According to r2SCAN+rVV10, RbMgInAs2 (C2/m) has a ΔEf of -0.63 eV/atom. According to DFT-r2SCAN, Y13Co2 (P-1) has an electric field gradient (EFG) Vzz at cobalt nuclei of -1.29 ×10²¹ V/m², a η of the EFG at Co of 0.85, a magnitude of e²qQ/h at the Co site of 13.1 MHz and a highest ν_NQR(Co) of 2.59 MHz. According to r2SCAN shifted to the HSE06 gap with spin–orbit coupling, monoclinic Na2BiAtO6 (P21/c) has a calculated onset energy in excess of the band gap Eg of 0.76 eV, a photon energy hν at the 10 per micron onset of direct absorption of 1.78 eV, a direct-transition absorption coefficient α(589 nm) of 44 per μm and a photovoltaic efficiency limit of a 0.5 μm film from direct optical transitions of 12.2 %. At the DFT-r2SCAN level, tetragonal Au4InSn2Bi (I4/mmm) shows a C11 of 146 GPa, a C12 of 45.1 GPa, a C13 of 43.2 GPa, a C33 of 157 GPa, a C44 of 0.6 GPa and a C66 of 1.2 GPa.